Computed values

LDA run on trigonal CdBeSeTe (P3m1, No. 156), antimony at the tellurium position, 1 in 9 (remark: doubtful) finished: M_tot per cell = 0.466 μ_B, largest on-site spin moment = 0.064 μ_B
r²SCAN run on orthorhombic MnFe2Al (Immm, No. 71), platinum at the iron position, under +0.75% of biaxial strain in the (100) plane ({110} on the underlying cubic axes), 1 in 16 finished: M_tot per cell = 28.03 μ_B, largest on-site spin moment = 3.489 μ_B
r2SCAN+rVV10 run on monoclinic Bi4Se3Te3 (Cm, No. 8), silicon at the bismuth position (site 3 of 4), 1 in 12 (remark: doubtful: the moment doesn't fit the electron count, so bands are partly filled on this k-mesh) finished: M_tot per cell = 0.778 μ_B, largest on-site spin moment = 0.134 μ_B
r²SCAN run on monoclinic SnSi3O8 (P2/m, No. 10), nitrogen at the oxygen position (site 4 of 4), 12.5% N finished: M_tot per cell = 1 μ_B, largest on-site spin moment = 0.589 μ_B
PBE run on orthorhombic MgZnSSe (Pmm2, No. 25), arsenic at the selenium position, 1 in 8 finished: M_tot per cell = 1 μ_B, largest on-site spin moment = 0.300 μ_B
PBEsol run on B-Nb2O5 (C2/c), P substituting for O (next to 1 Nb), 1 in 20 (remark: doubtful) finished: M_tot per cell = 0.473 μ_B, largest on-site spin moment = 0.172 μ_B
revPBE run on α-CaF2, lanthanum at the calcium position, 1 in 8 (remark: doubtful) finished: M_tot per cell = 0.926 μ_B, largest on-site spin moment = 0.267 μ_B
PBEsol run on cubic BaSrTiZrO6 (F-43m, No. 216), nitrogen at the oxygen position, 8.33% N finished: M_tot per cell = 0.999 μ_B
PBEsol run on rhombohedral Mg2GeHfO6 (R3, No. 146), neutral magnesium-site vacancy (site 2 of 2), 40-atom cell finished: M_tot per cell = 2 μ_B, largest on-site spin moment = 0.201 μ_B
PBEsol+U run on hexagonal TiO2 (P6222, No. 180), aluminum at the titanium position, 1 in 9 finished: M_tot per cell = 1 μ_B, largest on-site spin moment = 0.162 μ_B
PBE+D3 run on Ga2TeSe, neutral selenium-on-gallium antisite defect (next to 1 Ga and 3 Te) in a sheet, 64-atom cell finished: M_tot per cell = 1 μ_B, largest on-site spin moment = 0.342 μ_B
r²SCAN run on La2TaNbO8 (C2), Sr substituting for La (site 1 of 2), 1 in 4 finished: M_tot per cell = 0.999 μ_B, largest on-site spin moment = 0.091 μ_B